hexagonal Ta2VN3 in P-62c by HSE (remark: without LO-TO splitting) -> maximum zone-center phonon frequency (no LO-TO splitting) 774 1/cm